DFT results

LDA predicts that Sn9C (R3m) has a ΔHf of 0.39 eV atom⁻¹.
PBEsol predicts that BiBa (P-6m2) has a ΔHf of -0.87 eV atom⁻¹.
r2SCAN gives Ni4YLa3 (Cm) a ΔHf of -0.29 eV atom⁻¹.
BLYP gives VTiC2 (P63/mmc) a ΔHf of -0.68 eV atom⁻¹.